Crystal & System & Method & Remark & Initial-state energy, E$_{IS}$, with the lone neutral site and H$_2$ in the gas phase as the energy zero [eV] & Transition-state energy relative to the isolated neutral site and gas-phase H$_2$ [eV] & Final-state energy relative to the isolated neutral site and gas-phase H$_2$ [eV] \\
\hline
oxygen vacancy (V_O) close to the interface between amorphous HfO$_2$ and amorphous InGaZn$_4$O$_7$ & 1.0 Å into the amorphous HfO2 from interface 1, total charge 0, reaction: the O vacancy + H2 → 2 H on its cations & r2SCAN+rVV10 & one path at one site in one model; not checked against measurements & 0.27 & 0.34 & -1.20 \\
an O vacancy near the interface of amorphous Al2O3 on amorphous InGa3Zn2O8 & 1.1 Å into the amorphous InGa3Zn2O8 from interface 1, total charge 0, reaction: the O vacancy + H2 → 2 H on its cations & r2SCAN & one path at one site in one model; not checked against measurements & 0.40 & 0.97 & -0.47 \\
oxygen vacancy (V_O) close to the interface between amorphous SiO$_2$ and amorphous InGaZnO$_4$ & 0.3 Å into the amorphous SiO2 from interface 1, total charge 0, reaction: the O vacancy + H2 → 2 H on its cations & r2SCAN & one path at one site in one model; may include a change elsewhere in the stack; not checked against measurements & 0.38 & 1.67 & -0.52 \\